trigonal magnesium zinc arsenide MgZn2As2 (space group P-3m1, #164) | DFT (r2SCAN) | mean Bader charge on magnesium atoms 1.66 e | mean Bader charge on zinc atoms 0.58 e | mean Bader charge on arsenic atoms -1.41 e
tetragonal ZnGa2Po4 (space group P-42m, #111) | r²SCAN+rVV10 | ab-plane effective electron mass 0.047 m_0 | effective electron mass in the c direction 0.062 m_0
orthorhombic rubidium lithium promethium selenide RbLiPm2Se4 (space group Cmcm, #63) | r²SCAN+rVV10 | average electron effective mass 0.53 m_0
tetragonal Y-Mg-Sn compound YMg2Sn (space group P4/mmm, #123) | DFT (r2SCAN) | plasma frequency 4.75 eV | rms band velocity at the Fermi level 8.09 ×10⁵ m/s | ρλ 18.1 ×10⁻¹⁶ Ω m² | lowest plasma frequency ω_p 4.49 eV | maximum plasma frequency 4.88 eV | ρ_0λ along the best axis 17.5 ×10⁻¹⁶ Ω m²
monoclinic CaCF (space group C2/m, #12) | DFT (r2SCAN) | mean Bader charge on calcium atoms 1.63 e | mean Bader charge on carbon atoms -0.78 e | mean Bader charge on fluorine atoms -0.85 e
CoSn2O5 (space group Cmcm) | r²SCAN+U | hull distance 49 meV atom⁻¹ | mass density 5.98 g/cc | spin-orbit-corrected formation energy per atom -1.729 eV/atom
tetragonal samarium vanadate (space group I41/amd, #141) | DFT (r2SCAN) | m_h (∥ ab) 3.6 m_0 | m*_h,∥c 7.2 m_0
monoclinic Pd-Ag-Au compound PdAgAu (space group C2, #5) | DFT (r2SCAN) | DOS at E_F 0.30 per eV per atom
tetragonal Nb5Si2P (space group I4/mcm, #140) | DFT (r2SCAN) | interband imaginary permittivity ε″ at 0.5 eV 89 | interband imaginary permittivity ε″ at 0.75 eV 60 | interband imaginary permittivity ε″ at 1 eV 37 | interband imaginary permittivity ε″ at 1.25 eV 28 | interband imaginary permittivity ε″ at 1.5 eV 20 | interband imaginary permittivity ε″ at 2 eV 18
YTiO3Br (space group C2/m) | DFT (r2SCAN) | yttrium electric field gradient (V_zz) -11.4 ×10²¹ V/m² | η_Q(Y) 0.28 | titanium electric field gradient (V_zz) 3.86 ×10²¹ V/m² | η_Q(Ti) 0.78 | Ti quadrupolar coupling constant C_Q (absolute value) 23.1 MHz | highest-frequency Ti NQR line 4.63 MHz
tetragonal scandium rhodium tin germanide Sc2Rh5SnGe2 (space group P4/mbm, #127) | DFT (r2SCAN) | germanium electric field gradient (V_zz) -5.37 ×10²¹ V/m² | η_Q(Ge) 0.01 | Ge quadrupolar coupling constant C_Q (absolute value) 25.4 MHz | highest-frequency Ge NQR line 4.24 MHz
hexagonal calcium silver arsenide CaAgAs (space group P63/mmc, #194) | DFT (r2SCAN) | mean Bader charge on calcium atoms 1.46 e | mean Bader charge on silver atoms -0.28 e | mean Bader charge on arsenic atoms -1.18 e